Calculated properties

According to PBE0-D3(BJ)/SMD//B3LYP-D4, HF2⁻-induced splitting of Si(OSiH3)(OH)2-OSiH3 (SiO2 model cluster) at its Si–O bond under aqueous conditions (microsolvated by 6 extra waters, 1 mol/L etchant, associative route) (remark: this method missed its lab check; in ωB97M-V/SMD it lies below a neighboring minimum, so is no barrier from that side) has a ΔG‡(TS2, H transfer) measured from the separated reactants at 25 °C of 38.4 kJ mol⁻¹.
According to r2SCAN-D4/SMD//B3LYP-D4, acid hydrolysis of the Ge-Ge bond of GeH(OH)2-GeH3 with H3O⁺ in aqueous solution (germanium cluster model) (1 M etchant, +3 explicit H2O, direct reaction, no adduct formed) (remark: this method missed its lab check; in ωB97M-V/SMD it lies below a neighboring minimum, so is no barrier from that side; probably too high, as the hydronium must stay beside the bond) has a ΔG(TS2, 2 H transfers) vs. separated reactants at 25 °C of 157.9 kJ mol⁻¹.
At the LC-ωPBE-D3(BJ)/SMD//B3LYP-D4 level, Si-O bond breaking by H2O, with assistance from H3PO4, in the water-solvated SiH(GeH3)2-OH cluster model of SiGe (microsolvated by 3 extra waters, 1 mol/L etchant, associative route) (remark: this method missed its lab check; in ωB97M-V/SMD it lies below a neighboring minimum, so is no barrier from that side) shows a ΔG_TS2 (Si-O breaking + H transfer, T = 25 °C, relative to the free reactants) of 55.9 kJ mol⁻¹.
At the DLPNO-CCSD(T)/CBS//B3LYP-D4 plus ωB97M-V/SMD solvation level, the aqueous cleavage of the Si-N bond of Si(NH2)2(OH)-NH2 (a cluster model of silicon nitride) by acid hydrolysis with H3O⁺ (3 further explicit waters, etchant at 1 mol/L, associative path) (remark: this method missed its lab check; in ωB97M-V/SMD it lies below a neighboring minimum, so is no barrier from that side) shows a ΔG‡(TS2, H transfer) measured from the separated reactants at 25 °C of -6.9 kJ mol⁻¹ and a ΔG‡ of TS3 (step with 2 H transfers) with respect to the separated reactants at 25 °C of -1.3 kJ mol⁻¹.